First-principles data

Q: What does HSE06 on r2SCAN+rVV10 geometries give for layered hexagonal (held flat) AlN with B on 8.33% of the cation sites, with the dopants confined to every second basal plane (stress-free, Al44B4N48 cell) (remark: not checked against measurements)?
A: The energy above the wurtzite phase is 262.9 meV per formula unit.

Q: What does r2SCAN+rVV10 give for magnesium-doped ZnO, rocksalt phase, doping level 50% of cation sites (cell and ions relaxed to zero stress, single Zn₂₄Mg₂₄O₄₈ SQS cell) (remark: this method missed its lab check)?
A: The energy above the wurtzite phase is -54.4 meV per formula unit.

Q: What does DFT (LDA) give for layered hexagonal (held flat) AlN with Dy on 8.33% of the cation sites (stress-free, one quasi-random Al44Dy4N48 cell) (remark: not checked against measurements)?
A: The energy above the wurtzite phase is 180.7 meV per formula unit.

Task: estimate the DFT-PBEsol result for vacancy-compensated Ti-doped rocksalt Al₀.₆₇Sc₀.₃₃N (Ti on 6.25% and vacancies on 2.08% of all cation sites) (cell and ions relaxed to zero stress, single Al₂₈Sc₁₆Ti₃N₄₈ SQS cell) (remark: the same calculation in r2SCAN+rVV10 missed its lab check).
Answer: energy above the wurtzite phase -20.9 meV per formula unit

Task: estimate the r2SCAN+rVV10 result for zinc blende AlN with Ca on 16.7% of the cation sites and V on 8.33% of the cation sites (stress-free, one quasi-random Al36Ca8V4N48 cell) (remark: not checked against measurements; a structure has almost no gap, so the k-mesh may be too coarse).
Answer: energy above the wurtzite phase 110.1 meV per formula unit

Task: estimate the DFT-r2SCAN result for rock salt GaN with Yb on 8.33% of the cation sites (stress-free, one quasi-random Ga44Yb4N48 cell) (remark: the same calculation in r2SCAN+rVV10 missed its lab check).
Answer: energy above the wurtzite phase 800.8 meV per formula unit

Task: estimate the HSE06 on r2SCAN+rVV10 geometries result for rock salt GaN with Ge on 6.25% of the cation sites and compensating vacancies on 2.08% of the cation sites (stress-free, one quasi-random Ga44Ge3N48 cell) (remark: the same calculation in r2SCAN+rVV10 missed its lab check).
Answer: energy above the wurtzite phase 887.6 meV per formula unit

Q: What does DFT (LDA) give for gadolinium-doped Al₀.₆₇Sc₀.₃₃N, rocksalt phase, doping level 16.7% of cation sites (cell and ions relaxed to zero stress, single Al₂₄Sc₁₆Gd₈N₄₈ SQS cell) (remark: the same calculation in r2SCAN+rVV10 missed its lab check)?
A: The energy above the wurtzite phase is 56.5 meV per formula unit.

Q: What does DFT-r2SCAN give for ZB Al₀.₇₅Sc₀.₂₅N containing 4.17% calcium and 4.17% zirconium (cation basis) (cell and ions relaxed to zero stress, single Al₃₂Sc₁₂Zr₂Ca₂N₄₈ SQS cell) (remark: not checked against measurements)?
A: The energy above the wurtzite phase is 125.1 meV per formula unit.

Task: estimate the DFT-PBEsol result for GaN in the flat-layer P6_3/mmc-type hexagonal structure (planarity imposed), with Be on 16.7% and Sn on 16.7% of cation sites (cell and ions relaxed to zero stress, single Ga₃₂Be₈Sn₈N₄₈ SQS cell) (remark: not checked against measurements).
Answer: energy above the wurtzite phase 381.8 meV per formula unit

Task: estimate the DFT-r2SCAN result for gadolinium-doped AlN, rocksalt phase, doping level 4.17% of cation sites (cell and ions relaxed to zero stress, single Al₄₆Gd₂N₄₈ SQS cell) (remark: the same calculation in r2SCAN+rVV10 missed its lab check).
Answer: energy above the wurtzite phase 401.5 meV per formula unit

Task: estimate the DFT-r2SCAN result for AlN in the flat-layer P6_3/mmc-type hexagonal structure (planarity imposed), with Mg on 16.7% and Hf on 16.7% of cation sites (cell and ions relaxed to zero stress, single Al₃₂Mg₈Hf₈N₄₈ SQS cell) (remark: not checked against measurements).
Answer: energy above the wurtzite phase 102.3 meV per formula unit

Q: What does DFT (LDA) give for Zn/Ta co-doped rocksalt GaN with 8.33% Zn and 4.17% Ta on the cation sites (cell and ions relaxed to zero stress, single Ga₄₂Zn₄Ta₂N₄₈ SQS cell) (remark: the same calculation in r2SCAN+rVV10 missed its lab check)?
A: The energy above the wurtzite phase is 777.1 meV per formula unit.

Task: estimate the r2SCAN+rVV10 result for Ca/O co-substituted zinc-blende Al₀.₆₇Sc₀.₃₃N with cation-site Ca and anion-site O fractions of 4.17% and 4.17% respectively (cell and ions relaxed to zero stress, single Al₃₀Sc₁₆Ca₂N₄₆O₂ SQS cell) (remark: not checked against measurements).
Answer: energy above the wurtzite phase 129.5 meV per formula unit

Q: What does DFT-r2SCAN give for zinc blende Al₀.₇₅Sc₀.₂₅N doped with Hf on 18.8% of cation sites, charge-compensated by cation vacancies on 6.25% of cation sites (cell and ions relaxed to zero stress, single Al₂₄Sc₁₂Hf₉N₄₈ SQS cell) (remark: not checked against measurements)?
A: The energy above the wurtzite phase is 146.7 meV per formula unit.

Q: What does HSE06 on r2SCAN+rVV10 geometries give for cadmium-doped ZnO, rocksalt phase, doping level 25% of cation sites (cell and ions relaxed to zero stress, single Zn₃₆Cd₁₂O₄₈ SQS cell) (remark: the same calculation in r2SCAN+rVV10 missed its lab check)?
A: The energy above the wurtzite phase is 234.0 meV per formula unit.

Q: What does DFT-PBEsol give for zb-Al₀.₆₇Sc₀.₃₃N:Y with Y on 8.33% of cation sites (cell and ions relaxed to zero stress, single Al₂₈Sc₁₆Y₄N₄₈ SQS cell) (remark: not checked against measurements)?
A: The energy above the wurtzite phase is 127.9 meV per formula unit.

Q: What does HSE06 on r2SCAN+rVV10 geometries give for Ga₀.₇₅Sc₀.₂₅N, layered hexagonal, buckling suppressed by constraint, La dopant on 4.17% of cation sites (cell and ions relaxed to zero stress, single Ga₃₄Sc₁₂La₂N₄₈ SQS cell) (remark: not checked against measurements)?
A: The energy above the wurtzite phase is 273.0 meV per formula unit.

Q: What does DFT (LDA) give for Zn/Ta co-doped rocksalt AlN with 25% Zn and 12.5% Ta on the cation sites (cell and ions relaxed to zero stress, single Al₃₀Zn₁₂Ta₆N₄₈ SQS cell) (remark: the same calculation in r2SCAN+rVV10 missed its lab check)?
A: The energy above the wurtzite phase is 232.0 meV per formula unit.

Task: estimate the DFT-r2SCAN result for zb-GaN:Sc with Sc on 16.7% of cation sites (cell and ions relaxed to zero stress, single Ga₄₀Sc₈N₄₈ SQS cell) (remark: not checked against measurements).
Answer: energy above the wurtzite phase 45.1 meV per formula unit

Task: estimate the HSE06 on r2SCAN+rVV10 geometries result for boron-doped AlN, rocksalt phase, doping level 16.7% of cation sites (cell and ions relaxed to zero stress, single Al₄₀B₈N₄₈ SQS cell) (remark: the same calculation in r2SCAN+rVV10 missed its lab check).
Answer: energy above the wurtzite phase 387.6 meV per formula unit

Q: What does r2SCAN+rVV10 give for rock salt AlN with Sc on 16.7% of the cation sites (stress-free, one quasi-random Al40Sc8N48 cell) (remark: this method missed its lab check)?
A: The energy above the wurtzite phase is 194.5 meV per formula unit.

Q: What does DFT-PBEsol give for ZB GaN containing 25% calcium and 25% silicon (cation basis) (cell and ions relaxed to zero stress, single Ga₂₄Ca₁₂Si₁₂N₄₈ SQS cell) (remark: not checked against measurements)?
A: The energy above the wurtzite phase is 73.4 meV per formula unit.

Task: estimate the HSE06 on r2SCAN+rVV10 geometries result for zinc blende AlN with Er on 4.17% of the cation sites (stress-free, one quasi-random Al46Er2N48 cell) (remark: not checked against measurements).
Answer: energy above the wurtzite phase 59.4 meV per formula unit